DFT results

TiAl (space group Pmma), (010) surface plane, 17.4 Å film by r2SCAN+D3(BJ)-ATM => surface energy 1.9 J/m²
ordered Ba<sub>0.75</sub>Sr<sub>0.25</sub> (space group Cmcm), (001) surface plane, 13.7 Å film by DFT-PBEsol => surface energy 0.4 J/m²
La4Ga2Al (space group R-3m), (10-11) surface, 8.8 Å film by DFT-HSE06 (remark: doubtful: it includes the strain energy of another functional's geometry) => surface energy 0.8 J/m²
ordered In<sub>0.75</sub>Al<sub>0.25</sub>P (space group R-3m), (11-20) surface plane, 9.5 Å film by DFT-HSE06 (remark: doubtful: it includes the strain energy of another functional's geometry) => surface energy 0.5 J/m²
Au<sub>6</sub>Ag<sub>2</sub>Zn<sub>3</sub> (space group C2/m), (100) surface plane, 13.9 Å film by r2SCAN+SOC (remark: doubtful: it includes the strain energy of another functional's geometry) => surface energy 1.1 J/m²
YSc<sub>4</sub>N<sub>5</sub> (space group I4/m), (100) surface plane, 10.8 Å film by DFT-r2SCAN => surface energy 1.8 J/m²
ε-FeSi-type NiSi, (001) surface plane, 11.2 Å film by DFT-r2SCAN => surface energy 0.9 J/m²
RbTlAu<sub>2</sub>I<sub>4</sub> (space group I222), (010) surface plane, 4.3 Å film by DFT-r2SCAN => surface energy 0.1 J/m²